Simulation summary

crystal; symmetry; system; functional; remark; result
surface reaction SiH4(ads) + Cl(ads) → SiH3(ads) + HCl(ads) on Si-terminated C49 TiSi2(021) (a < c < b setting); -; -; rev-vdW-DF2; "this method missed its lab check; DFT didn't follow the whole path"; activation barrier from the separately adsorbed reactants 0.98 eV
diamond cubic Si; Fd-3m; Al_Si–Co_i center, charge 0, spin 1, about C3v symmetry, nucleus: Si with 4 Si at 2.35 to 2.36 Å, 4.58 Å from the atom with the most spin, mean of 3 alike; PBEsol on HSE06 geometries; the isotropic part lacks core polarization; "isotropic ²⁹Si hyperfine coupling a -2.74 MHz; axial ²⁹Si hyperfine coupling b (A∥ = a + 2b) -0.70 MHz"
unimolecular decomposition of AlCl3(OH2)(g) to AlCl2(OH2)(g) and Cl(g); -; -; B2GP-PLYP-D3(BJ)//ωB97X-D3(BJ); not checked against measurements; bond dissociation energy at 0 K 5.20 eV
amorphous In-Ga-Zn-O (In:Ga:Zn = 1:1:2); -; "In atom (neighbours O at 2.10, 2.11, 2.12, 2.14 and 2.36 Å; nearest metal Ga at 3.22 Å; 4.22 Å from the defect) at an O vacancy holding one H (charge 0; as H on metal; the missing O was bonded to 1 In, 1 Ga and 2 Zn; nearest metals In at 2.0 Å, In at 2.0 Å, Zn at 2.1 Å, Ga at 2.6 Å and Zn at 3.3 Å)"; HSE06 on r2SCAN geometries; "a learned potential made the glass; it may ionize in a larger cell; this form is never the stable one in HSE06"; "net s spin on the atom (in its PAW sphere) 0.006 electrons; net p spin on the atom (in its PAW sphere) 0.002 electrons; net d spin on the atom (in its PAW sphere) 0.000 electrons"
an isolated pair of neutral Co and Tc atoms; -; lowest electronic state found, relative to the separate atoms; scalar-relativistic r2SCAN; not checked against measurements; "interaction energy (0.6 Å apart) 1001.2 eV; interaction energy (0.7 Å apart) 535.5 eV; interaction energy (0.8 Å apart) 298.6 eV"
free-standing (101)-oriented anatase TiO2 film (I41/amd, 4 cation layers thick); -; under +2% biaxial strain, clean surfaces; HSE06 on r2SCAN+rVV10 geometries; "this method missed its lab check; the k-mesh can miss a band edge"; ionisation energy (from the bulk band edge, mean of both faces) 8.57 eV
bare W(110); -; "surface W atom (bonded to H and 10 W, and to As of the adsorbate; level with the adsorbate-free surface's top heavy atom; one of 3 alike) beside reacted AsH3 (split into As (on W) and 3 × H (on W)), coverage 0.88 per nm²"; r2SCAN on r2SCAN+rVV10 geometries; other products may be lower; "Bader charge of W (ground state) 0.26 e; Bader charge of W (with the core hole, counting its charge) -0.35 e; range of the initial-state W 4f7/2 shifts over the like atoms (highest less lowest) 0.14 eV"
gas-phase reaction MoF5(OH) → MoF5 + OH; -; -; ωB97M(2)//PBE0-D3(BJ); not checked against measurements; bond dissociation enthalpy at 298 K 284.3 kJ/mol